Compound & Symmetry & System & Functional & Remark & Result & lab value \\
\hline
Ga2PdRhLa & I-4m2 & Ga-site Si, sublattice concentration 1/10 & r2SCAN & - & unit-cell edge length a 4.234 Å; c 10.59 Å; ⟨dNN⟩ (dopant site, 5-fold coordination) 2.453 Å; relative change in mean atomic volume -0.655 % & - \\
Sc4La2As2S & Cm & - & r2SCAN+rVV10 & - & formation enthalpy -1.18 eV atom⁻¹ & - \\
hexagonal LaH3O3(0001) surface & - & d_slab = 9.5 Å & BLYP & doubtful: it includes the strain energy of another functional's geometry & γ_surf 0.52 J/m^2 & - \\
YLuSc2O6 & R3 & neutral Y vacancy, 40-atom cell & r2SCAN+D3(BJ) & - & net spin magnetic moment per cell 3 μ_B; largest atomic spin magnetic moment 0.621 μ_B & - \\
K2PtCl6-type rubidium hexachlorozirconate & - & neutral Rb vacancy, periodic cell with 36 atoms & r2SCAN & - & largest atomic spin magnetic moment 0.041 μ_B & - \\
Nb3S & C2 & Ta substituting for Nb (4-fold site), 1 in 24 & PBEsol & - & electronic DOS in a window of about ±0.4 eV centered on the Fermi energy 0.626 states/eV per atom & - \\
tetragonal Nb4N3 & - & Nb-site Sc (4-fold site), sublattice concentration 1/20 & r2SCAN+SOC & - & electronic DOS in a window of about ±0.4 eV centered on the Fermi energy 0.410 states/eV per atom & - \\
SrLaTi2O6 & Pmn21 & N substituting for O (site 3 of 4), 1 in 24 & r2SCAN & - & substitutional energy 2.86 eV & - \\
cubic zinc telluride & - & Zn-site Mn, sublattice concentration 1/16 & PBEsol & - & net spin magnetic moment per cell 5 μ_B; largest atomic spin magnetic moment 4.220 μ_B & - \\
La6RhSn2 & P-62m & (10-10) surface, 7.3 Å film & HSE06 & - & calculated bandgap 0.00 eV & - \\
copper(III) fluoride & C2/m & 2D sheet, 1L & HISS & - & electron affinity 8.14 eV & - \\
PdPt3CaB & P6/mmm & - & WC & - & electronic DOS in a window of about ±0.4 eV centered on the Fermi energy 0.469 states/eV per atom & - \\
ilmenite-type zinc metatitanate & R-3 & Zn-site Ni, with 25% nickel & HSE06 & - & calculated maximum bandgap in the neighbourhood of the Fermi energy 4.468 eV; calculated occupied-unoccupied gap 4.468 eV; net spin magnetic moment per cell 2 μ_B; largest atomic spin magnetic moment 1.745 μ_B & undoped ZnTiO3 (R-3): band gap = 3.1 eV \\
Al2Zr3 & P42/mnm & - & PBEsol & - & electronic DOS in a window of about ±0.4 eV centered on the Fermi energy 1.044 states/eV per atom & - \\
KBC4N4 & I41/a & neutral K vacancy, periodic cell with 40 atoms & HSE06 & - & calculated maximum bandgap in the neighbourhood of the Fermi energy 7.235 eV; calculated occupied-unoccupied gap 0.000 eV; net spin magnetic moment per cell 1 μ_B; largest atomic spin magnetic moment 0.049 μ_B & - \\
Ba3Gd4O9 & R3 & neutral Gd vacancy (site 3 of 4), 32-atom cell, from the pure elements & HSE06 & doubtful: it includes the strain energy of another functional's geometry & ΔEf 13.52 eV & - \\